DFT results

InTaS2Se2 (Pm), -0.5% biaxial strain in the (100) plane by PBE+D3(BJ) => elastic strain energy 0.391 meV atom⁻¹, mean biaxial stress (tension positive) -0.467 GPa